Simulation summary

| formula | case | theory | remark | O 1s binding energy relative to the average for oxygen in the defect-free film [eV] |
|---|---|---|---|---|
| amorphous InGaZnO4 of low density (5.53 g/cm³) | O atom (neighbours Ga at 1.88 Å (which has 4 O), In at 2.12 Å (5 O), In at 2.18 Å (5 O); 2.89 Å from the defect) at an O vacancy (charge +2; the missing O was bonded to 3 In; nearest metals In at 2.3 Å, In at 2.4 Å, In at 3.0 Å, Ga at 3.5 Å and In at 3.6 Å) | HSE06 ΔSCF on r2SCAN geometries | not checked against measurements; a learned potential made the glass; includes a lasting rearrangement of the glass; without the cell's charged background, about 0.2 eV higher per unit of positive charge | -0.11 |